Computed values

According to PET-MAD-S 1.6+D3(BJ) (machine-learned potential), In2SeS [P-6m2, #187] has a ΔE_f of -0.71 eV atom⁻¹.
At the rSCAN level, BeTe [F-43m] shows an average volume per atom of 22.6 Å³/atom.